r2SCAN ΔSCF on r2SCAN+rVV10 geometries gives a Cl atom (bonded to Ta) of intact adsorbed TaCl5 on adsorbate-free Co (0001) facet (1.19 nm⁻² coverage) (remark: not checked against measurements) an initial-state part of the Cl 2p3/2 shift (relative to Cl bonded to Ta in gaseous TaCl5, a mean over 5 such atoms, after adding the adsorbate-free surface's work function) of -1.18 eV.

r2SCAN ΔSCF on r2SCAN+rVV10 geometries predicts that a Cl atom (in Cl3Zr; bonded to Zr) of the adsorbed product of the step O-H* + ZrCl4 → O-ZrCl3* + HCl on hydroxylated (0001) slab of hexagonal La₂O₃ (OH coverage: 10.0 nm⁻²) (0.83 nm⁻² coverage) (remark: not checked against measurements; one of several forms of this termination; the surface is metastable, as it has a lower form; the product may have lower forms) has an initial-state part of the Cl 2p3/2 shift (relative to Cl bonded to Zr in gaseous ZrCl4) of -3.18 eV.